Q: What does DSH give for the neutral Sn vacancy in Mg$_{3}$CdSn$_{2}$O$_{8}$ [No. 12] (28-atom supercell) (remark: doubtful)?
A: The calculated largest gap near E$_{F}$ is 2.201 eV.

Q: What does revTPSS give for a neutral Ga antisite on the Se site (next to 1 Ga and 3 In) in In$_{3}$Ga$_{3}$Se$_{8}$ [No. 166] (28-atom host supercell, chemical potentials taken from the elemental phases) (remark: doubtful: it includes the strain energy of another functional's geometry)?
A: The ΔE$_{f}$ is 1.60 eV.

Task: estimate the r²SCAN result for BaLaPd$_{2}$P$_{2}$ [No. 164].
Answer: calculated electronic band gap 0.00 eV

Q: What does GGA-PBEsol give for a neutral Y antisite on the Cu site in YCuF$_{6}$ [No. 148] (32-atom supercell)?
A: The calculated largest gap near E$_{F}$ is 5.276 eV and the calculated gap between the highest occupied and lowest unoccupied levels is 0.929 eV.

Q: What does LAK give for Sn$_{2}$Si$_{3}$Ge$_{2}$C [No. 6]?
A: The DOS near E$_{F}$ (about ±0.4 eV) is 0.081 states/eV per atom.

Task: estimate the HSE03 result for a neutral W vacancy in Nb3W [R-3m] (32-atom cell).
Answer: DOS near E$_{F}$ (about ±0.4 eV) 0.986 states/eV per atom

Task: estimate the HSE result for the (11-20) surface of CaLaPd4Ga2 [P-6m2] (8.7 Å film).
Answer: calculated electronic band gap 0.00 eV

Task: estimate the HSE result for a neutral Mo vacancy (site 3 of 3) in a sheet of NbMo3S8 (36-atom cell).
Answer: vacuum work function 6.18 eV

Task: estimate the r²SCAN result for the (100) surface of YHf2Zr3N6 [C2/m] (20.6 Å film).
Answer: surface energy 1.69 J/m2

Task: estimate the GGA-PBEsol result for Cr-site Ag in L12 CrPt$_{3}$ [No. 221] (1 out of 8) (remark: doubtful).
Answer: substitutional energy 0.93 eV

Task: estimate the mBEEF result for WMoAl$_{2}$ [No. 99] (remark: doubtful: it includes the strain energy of another functional's geometry).
Answer: formation energy -0.20 eV atom⁻¹

Task: estimate the DFT-LDA result for Al$_{3}$GaSb$_{4}$ [No. 215].
Answer: formation energy -0.15 eV atom⁻¹